We ran r2SCAN+rVV10 on a sheet of RhMnSe4 (P2/m) (2 layers) and found that its cleavage energy is 0.51 J/m2.
When a sheet of In2Ga4Te3S3 (Cm) (1 layer) is calculated with rVV10, the cleavage energy is 0.36 J/m2.
We ran r2SCAN+D3(BJ) on a sheet of SrCdAsI (R-3m) (1 layer) and found that its cleavage energy is 0.19 J/m2.
We ran rVV10 on a sheet of NbSn2S6 (P-31m) (2 layers) and found that its cleavage energy is 0.27 J/m2.